When w-boron nitride is calculated with hybrid DFT (HSE06), the computed Eg is 6.58 eV. Experiment gives BN (phase not stated) a band gap of 6.4 eV (300 K, indirect).